PBEsol on r²SCAN geometries gives [010](101) slip in palladium monogermanide (PdGe) (Pnma) (cut between planes with d = 1.60 Å, axes chosen so that c > a > b) (remark: not checked against measurements) an unstable stacking fault energy γ_usf with relaxation only normal to the slip plane of 992 mJ/m².
r²SCAN gives glide on (111) with slip vector 1/2[1-10] in Cu3Au (Pm-3m) (slip between atomic layers separated by 2.16 Å) (remark: not checked against measurements) an unstable stacking fault energy γ_usf with relaxation only normal to the slip plane of 520 mJ/m², a position of the unstable stacking fault as a fraction of the slip vector (normal relaxation only) of 0.53, a peak restoring shear stress from the GSFE curve, normal-only relaxation of 5.99 GPa and a generalised stacking fault energy at complete slip, with relaxation restricted to the normal direction of 138 mJ/m².
LDA on r²SCAN geometries gives slip by [001] on (010) in SnO2 (P42/mnm) (between atomic planes 0.92 Å apart) (remark: not checked against measurements) an unstable stacking fault energy γ_usf with relaxation only normal to the slip plane of 3307 mJ/m².
HSE06 on r²SCAN geometries predicts that glide on (111) with slip vector 1/2[1-10] in lead(II) selenide (PbSe) (Fm-3m) (remark: not checked against measurements; the crystal is soft or unstable, so it depends on the cell's height) has a γ_us (normal and lateral relaxation) of 289 mJ/m².
PBEsol on r²SCAN geometries gives glide on (11-22) with slip vector 1/3[-1-123] in indium(III) arsenide (InAs) (P63mc) (slip between atomic layers separated by 1.38 Å) (remark: not checked against measurements) an unstable stacking fault energy γ_usf with relaxation only normal to the slip plane of 1334 mJ/m².
LDA on r²SCAN geometries predicts that glide on (0001) with slip vector 1/3[1-100] in aluminum nitride (AlN) (P63mc) (glide set, ε_⊥ = +3% (tension positive), work against the corresponding fixed normal stress included) (remark: not checked against measurements) has an unstable stacking fault energy γ_usf with relaxation only normal to the slip plane of 2239 mJ/m² and a generalised stacking fault energy at complete slip, with relaxation restricted to the normal direction of 134 mJ/m².
PBEsol on r²SCAN geometries gives slip by 1/3[1-100] on (0001) in Hf (P63/mmc) (remark: not checked against measurements) an unstable stacking fault energy γ_usf with relaxation only normal to the slip plane of 437 mJ/m² and a generalised stacking fault energy at complete slip, with relaxation restricted to the normal direction of 326 mJ/m².
HSE06 on r²SCAN geometries gives slip by 1/2[1-10] on (111) in Ge (Fd-3m) (in the shuffle set, under 2% compressive biaxial strain in the plane) (remark: not checked against measurements; the cell has little or no gap) an unstable stacking fault energy γ_usf with relaxation only normal to the slip plane of 1531 mJ/m².